Q: What does r2SCAN give for a vacancy on the Ga site near the interface of Al2O3 and As-terminated In0.5Ga0.5As (001) (interface 1 (Al2O3 on the upper As-terminated (001) face of In0.5Ga0.5As), 8.3 Å into In0.5Ga0.5As, bonded to 4 As) (remark: one site in one model; one charge is only metastable; not converged with the cell's size; the same calculation in HSE06 missed its lab check)?
A: The transition level above valence band of In0.5Ga0.5As (-2/-3) is 0.34 eV.